Compound; Space group; Theory; Remark; Average volume per atom [Å³ per atom]
B3AlNAsP2; Pm; MACE-MPA-0 (machine-learned potential); -; 12.3
tetragonal MnPd4; I4/m, tetragonal; DFT (r2SCAN); not the ground state; 15.0